Computed values

compound; space group; functional; result
Li2HgSiSe4; I-42m; HSE06; volume 24 Å³/atom
K2MnFCl4; P4/mmm; HSE06; magnetic moment 0.5 μB/atom